[DFT (r2SCAN)] SrCaBiCmO6 (P-1, triclinic): conduction-band density-of-states effective mass = 0.59 m_e, effective density of states in the conduction band at 300 K = 1.1e+19 cm⁻³, E(next same-spin CB) − E(lowest CB) = 0.08 eV, valence-band hole effective mass = 9.6 m_e, m_h* (DOS) = 8.8 m_e, hole effective density of states (Nv) at 300 K = 6.6e+20 cm⁻³
[DFT (r2SCAN)] strontium metagermanate (P21/c, monoclinic): conduction-band density-of-states effective mass = 0.42 m_e, effective density of states in the conduction band at 300 K = 6.9e+18 cm⁻³, energy distance from the lowest conduction band to the next = 1.71 eV, valence-band hole effective mass = 11 m_e, m_h* (DOS) = 19 m_e, hole effective density of states (Nv) at 300 K = 2e+21 cm⁻³
[DFT (r2SCAN)] LaY3Sc4O12 (Pm, monoclinic): conduction-band density-of-states effective mass = 3.2 m_e, effective density of states in the conduction band at 300 K = 1.5e+20 cm⁻³, energy distance from the lowest conduction band to the next = 0.16 eV, valence-band hole effective mass = 2.1 m_e, m_h* (DOS) = 2.4 m_e, hole effective density of states (Nv) at 300 K = 9.5e+19 cm⁻³
[DFT (r2SCAN)] RbK(BH4)2 (R-3m, rhombohedral): conduction-band density-of-states effective mass = 1.4 m_e, effective density of states in the conduction band at 300 K = 4.3e+19 cm⁻³, energy distance from the lowest conduction band to the next = 1.26 eV, valence-band hole effective mass = 5.9 m_e, m_h* (DOS) = 8.8 m_e, hole effective density of states (Nv) at 300 K = 6.6e+20 cm⁻³